Q: What does PET-MAD-S 1.6+D3(BJ) (machine-learned potential) give for GaAlTe2 (P3m1, trigonal)?
A: The Hill shear modulus is 16.49 GPa, the E_VRH is 40.47 GPa, the elastic stiffness constant C11 is 75.38 GPa, the elastic stiffness constant C12 is 19.85 GPa, the elastic stiffness constant C13 is 8.15 GPa and the elastic stiffness constant C33 is 28.36 GPa.